Calculated properties

According to LDA on r²SCAN+rVV10 geometries, a freestanding (-111)-oriented monoclinic Hf0.5Zr0.5O2 (P21/c) thin film with a thickness of 6 cation layers (Hf and Zr in alternate planes, with 2 H2O taken up on each face, doped with 1 Si for Hf per 44 Å² cell, dopants in the second cation layer at the face with the higher vacuum level before doping) (remark: not checked against measurements; sensitive to the arrangement of H) has a ΔE_vac(doped) − ΔE_vac(undoped), both taken as the originally higher-E_vac face minus the originally lower one of -0.64 eV.

According to PBEsol on r²SCAN+rVV10 geometries, an isolated GaN(0001) slab of 7 cation planes built from the P6_3mc wurtzite phase (2×2 cell, with 3 × (OH⁻ added on the positive face and H⁺ added on the negative face), doped with 1 Al for Ga per 35 Å² cell, dopants in the outermost cation layer at the polarization's negative face) (remark: not checked against measurements; sensitive to the arrangement of H) has a change in E_vac(positive polar face) − E_vac(negative polar face) due to doping of 0.09 eV.